{"compound": "a-SiO2 with 4.1 OH/nm²", "system": "etch step (*O)3SiF + HF(g) → (*O)2SiF2 + *OH (HF breaking the Si-O back bond), one Si at the site coordinated before the step to F at 1.58 Å and O at 1.60, 1.61 and 1.63 Å, 1.45 nm² simulation cell", "method": "rev-vdW-DF2//r²SCAN+rVV10", "remark": "not checked against measurements; one patch of a glass that a learned potential made; one site of one small amorphous model; the reference surface relaxed to a lower form; the surface is metastable, as it has a lower form", "adsorption energy before reaction (negative if bound) [eV]": -0.43, "reaction energy ΔEr from the isolated reactants to the product [eV]": -1.30}
{"compound": "hydroxylated α-Al2O3(0001), with 15.3 bridging OH per nm²", "system": "reaction (O)2AlMe* + H2O → (O)2Al(OH)* + CH4 (co-reactant's ligand exchange; following O-H* + AlMe3 → O-AlMe2* + CH4 and then O-H* + O-AlMe2* → (O)2AlMe* + CH4; the grafted Al is bonded to one Al, two O and one OH of the surface), 1.37 nm² cell", "method": "r²SCAN+rVV10", "remark": "not checked against measurements", "adsorption energy before reaction (negative if bound) [eV]": -0.68, "reaction energy with both reactants and products at infinite separation [eV]": -0.96, "E_rxn at the most stable site found (separated products vs. separated reactants) [eV]": -1.42, "energy of the adsorbed products relative to the separated reactants, before desorption [eV]": -1.13, "ΔE_des of the gaseous product [eV]": 0.17}